Task: estimate the RPBE result for a lone Pb ad-atom on Cu(111) (remark: the same calculation in r2SCAN+rVV10 missed its lab check on metal adatoms).
Answer: Eb of the adatom relative to the free atom (negative = bound) -2.669 eV

Task: estimate the DFT-PBEsol result for a single Mg adatom on the bare anatase TiO2(101) surface (remark: the same calculation in r2SCAN+rVV10 missed its lab check on metal adatoms; the adatom is metastable, as it's lower once it enters or rearranges the surface; it lies within the top layers, so is no ordinary adatom).
Answer: Eb of the adatom relative to the free atom (negative = bound) -3.082 eV